Simulation summary

formula & functional & remark & result \\
\hline
Sr/GaAs(001) contact & r²SCAN with HSE06 band edges & this method failed a lab check: a barrier's change between two contacts on one III–V crystal; this method failed a lab check: a barrier's change between two nitrides or other such compounds on Si or Ge & φBn 0.817 eV; φBp 0.409 eV \\
pyrochlore Bi2Ir2O7(110) on a SiC(110) [F-43m] substrate & r²SCAN+rVV10 with HSE06 band edges & this method failed a lab check: a barrier's change between two metals on one substrate & φBn 1.04 eV; φBp 1.18 eV \\
cubic ScSb(100) on a hexagonal LaSeF(10-10) substrate & r²SCAN+rVV10 with HSE06 band edges & this method failed a lab check: a barrier's change between two metals on one substrate & φBn 0.806 eV; φBp 1.64 eV \\
R3m NiS(02-21) on F-43m LiAlSi(110) & r²SCAN+rVV10 with HSE06 band edges & this method failed a lab check: a barrier's change between two metals on one substrate & φBn 0.251 eV; φBp 0.213 eV \\
face-centered cubic Al(110) on a chalcopyrite CuAlTe2(110) substrate & r²SCAN+rVV10 with HSE06 band edges & this method failed a lab check: a barrier's change between two metals on one substrate & φBn 1.39 eV; φBp 0.723 eV \\
Rh(111)/La2SiO5(−101) stack & r²SCAN+rVV10 with HSE06 band edges & - & φBn 3.21 eV \\
TaN(11-20) [P-62m] on a cubic BaZrO3(100) substrate & r²SCAN+rVV10 with HSE06 band edges & this method failed a lab check: a barrier's change between two metals on one substrate & φBn 2.09 eV; φBp 2.59 eV \\
ML GeSe/NiAl(110) interface & r²SCAN+rVV10 with HSE06 band edges & the sheet didn't stay whole; this method failed a lab check: a barrier's change between two contacts, against spectra & φBn 1.17 eV; φBp 0.697 eV \\